Within HISS, the SrPtO3 (10-11) surface [R-3] (9.2-Å-thick slab) is found to have a calculated smallest direct gap of 1.967 eV.
Y6Co3Pd2AuC3 [C2/m] was studied in PET-OMat-S (machine-learned potential), where its ΔE_f equals -0.60 eV/atom.
Within WC, CdPbAsP [Cc] is found to have a calculated bandgap of 0.00 eV.
Within hybrid DFT (HSE06), Mn4Ir2Rh4Pt2AlGa3 [Fmm2] is found to have a N(E) within ~0.4 eV of E_F of 0.131 states/eV per atom, a spin polarization P close to the Fermi level of 21.28 % and a largest atomic spin magnetic moment of 4.169 Bohr magnetons.
Within HISS, the NaGeBiTe3 (11-20) surface [P3m1] (4.3-Å-thick slab) is found to have an E_vac − E_VBM of 5.17 eV.
Neutral antisite Ni on the Pd sublattice (Ni_Pd) (next to 4 Au, 4 In and 3 Pd) in PdNiAuIn2 [P3m1] (30-atom supercell, referenced to the pure elements) was studied in DFT (r2SCAN), where its formation enthalpy equals 0.65 eV.
Within DFT (r2SCAN), the BaMgAuZn (11-20) surface [R3m] (7.0-Å-thick slab) is found to have a WF of 3.00 eV.
the AlBP2 (100) surface [Pmn2_1] (5.2-Å-thick slab) was studied in SCAN+rVV10, where its EA equals 4.89 eV.
Within r2SCAN+rVV10, neutral antisite vanadium on the W sublattice (8-fold site) in Ti2V2W3 [R-3m] (28-atom supercell, referenced to the pure elements) is found to have a formation enthalpy of 0.23 eV.
Within mBEEF, MgSc2B6 [P6/mmm] (remark: doubtful: it includes the strain energy of another functional's geometry) is found to have a ΔE_f of -0.62 eV/atom.
Within DFT (r2SCAN), neutral antisite Mo on the W sublattice (Mo_W) in NbW2Mo3 [Cmmm] (36-atom supercell, referenced to the pure elements) is found to have a formation enthalpy of -0.02 eV.
Fe2Al [I4_1/amd] was studied in DFT-PBEsol, where its N(E) within ~0.4 eV of E_F equals 0.856 states/eV per atom, its spin polarization P close to the Fermi level equals -45.93 % and its largest atomic spin magnetic moment equals 2.217 Bohr magnetons.